First-principles data

When a bilayer of α-In2Se3-type Ga2S3 (fourfold side down) in AbBcA AbBcA stacking (stacking listed bottom to top, anions in uppercase) is calculated with optB86b-vdW (remark: not checked against measurements), the electrostatic potential step Δφ across the slab (vacuum above minus below) is -2813.9 mV.

We ran r2SCAN-D4//PBE0-D3(BJ) on the gas-phase reaction PH2(hmds) → PH + SiMe3(NHSiMe3) (hmds: bis(trimethylsilyl)amido) (remark: not checked against measurements) and found that its ΔrH(298 K) is 188.4 kJ/mol.

When the aqueous-phase conversion of [Ge(HO2)(OH)4]⁻ to [Ge(HO2)2(OH)3]⁻ by H2O2 with release of H2O (ligand, in any protonation state: peroxide) is calculated with ωB97M-V/SMD//B3LYP-D4 with no outer waters (remark: not checked against measurements, and ωB97M-V/SMD's mean absolute error on binding constants is 8.1 log units), the logarithm of the equilibrium constant (log_10 K) at 25 °C is 0.1 and the Δ_rG⦵(25 °C) is -0.4 kJ/mol.

We ran r2SCAN on a Zn atom (bonded to 4 O; 3.24 Å from the defect) at interstitial H (charge -1; as H on metal; nearest metals Ga at 1.6 Å, Zn at 2.1 Å, In at 3.1 Å, Zn at 3.2 Å and In at 3.3 Å) in amorphous 3:1:2 indium-gallium-zinc oxide (remark: not checked against measurements; a learned potential made the glass; usually not the lowest form at this charge; includes a lasting rearrangement of the glass; without the cell's charged background, about 0.2 eV higher per unit of positive charge; with the core hole its sign may differ) and found that its ΔE_B(Zn 1s, initial state) with respect to the pristine-film Zn average is -0.31 eV and its initial-state chemical shift of the Zn 1s XPS binding energy from the same atom's defect-free value is -0.23 eV.

We ran PBEsol on the step along [1-10] on the (110) surface of RuAl (Pm-3m) (unreconstructed, one layer high, from the vicinal (3 3 -1) surface with terraces 8.9 Å wide, second lowest-energy edge termination in PBEsol at midway chemical potentials, whose least coordinated atom is Ru with 7 neighbours, with 0.5 fewer Al atoms per period than the crystal and its terraces would have, for the Al atom with 10 neighbours within 3.09 Å) and found that its outward relaxation perpendicular to the vicinal surface relative to the bulk-terminated position is -0.01 Å and its mean bond-length relaxation (d − d_bulk)/d_bulk is -1.0 %.

When Zn on the Ga site paired with substitutional Hf on the In site in indium gallium zinc oxide (#10) (Ga and Zn ordered in rows, charge 0, on the In site with 6 O at 2.17 to 2.23 Å, atom: Hf with 7 O at 2.07 to 2.35 Å, part of the defect) is calculated with r2SCAN ΔSCF (remark: such values missed their lab check, which had only other elements; the frozen core may make Hf's shifts 10 to 20% too large), the Hf 4f XPS chemical shift vs. Hf on the Ga site (q = +1) is -0.07 eV, the Hf 4f BE shift due to initial-state effects, relative to the Hf-on-Ga defect at q = +1 is 0.00 eV and the final-state relaxation contribution to the Hf 4f BE shift (reference: Hf on the Ga sublattice at charge +1) is -0.07 eV.

We ran harmonic transition-state theory on RPBE//rev-vdW-DF2 on the dissociation of adsorbed SiH2Cl2 into adsorbed SiHCl2 and H on Si/Ti-terminated C54 TiSi2(131) (a < b < c setting) (remark: it probably has a faster way to split) and found that its log10 of the forward rate constant in s⁻¹ at 200 °C is 12.5, its log10 of the forward rate constant in s⁻¹ at 300 °C is 12.5, its log10 of the forward rate constant in s⁻¹ at 400 °C is 12.5, its log10 of the reverse rate constant in s⁻¹ at 300 °C, per site at unit coverages is 9.2 and its log10 γ at 300 °C, γ = reaction probability per gas-surface collision is 0.0.

We ran transition-state theory on r2SCAN+rVV10 on (1,3-cyclohexadiene)(p-cymene)ruthenium adsorbed on H-passivated Si(100)-2×1 with each dimer atom bonded to one H (at a gas pressure of 10 Pa, in a 1.18 nm² simulation cell) (remark: not checked against measurements; crowded by its periodic images) and found that its log10 of the fractional coverage of physisorbed or chemisorbed intact molecules in equilibrium with the gas at 250 °C, not counting reactions is -7.9.

We ran r2SCAN+rVV10 on one He atom in Zr2Al2O7 in the amorphous state (diffusion bottleneck of a single cell, in an Al2Zr2O4 ring, centered 1.61 Å from the closest atom of the guest-free glass, closest contact d(He–O) = 2.04 Å) (remark: a learned potential made the glass; bonds of the glass change) and found that its length of the diffusive jump over the energy barrier is 2.3 Å, its max. net displacement of a matrix atom in the diffusion jump is 0.9 Å, its migration energy E_m for that individual jump from its shallower side, computed with coarser settings is 0.22 eV and its ΔE‡ for that one hop from the deeper to the shallower site (coarser settings) is 0.64 eV.

When PbCdLi2 (#216) (r2SCAN-optimized geometry) is calculated with HSE06 (remark: the lattice has imaginary phonons at 295 K in one or more functionals), the ρ₀λ product (constant mean free path approximation) is 51.5 ×10⁻¹⁶ Ω m².

When a free-standing (010) film of 6 cation layers cut from polar orthorhombic (Pca21) HfO2 (polar axis c, in-plane lattice relaxed, with areas as cut, bare) is calculated with HSE06 on r2SCAN+rVV10 geometries (remark: not checked against measurements), the surface energy per unit area (mean of both faces) is 1.91 J m⁻², the ΔE_tot w.r.t. the bulk P21/c phase is 594.7 meV per cation, the bulk energy difference ΔE, parent phase minus monoclinic (P21/c) phase is 72.4 meV per cation and the absolute vacuum-level difference between the two surfaces is 0.00 eV.

When a near-interfacial N-DB (backed by 2 Si, H added) in the Si2N2O/Si(001) stack (4.6 Å into the a-Si2N2O from interface 1) is calculated with r2SCAN (remark: one site in one model; a lower structure may be missing; not checked against measurements), the passivation reaction energy referenced to molecular H2 (E_F at Si mid-gap, negative = exothermic) is -1.33 eV.